Simulation summary

DFT-PBEsol gives Au(Mg) in rhombohedral MgCu2 (space group No. 166) (doped at 1 in 8, biaxially strained by -1.5% in the (111) plane) a density of states N(E) averaged over approximately EF ± 0.4 eV of 0.357 states/eV per atom.
DFT-PBEsol predicts that a (0001) film of TaGe2 (about 11 Å thick, with Si for the outermost Ge) has a theoretical band gap of 0.00 eV.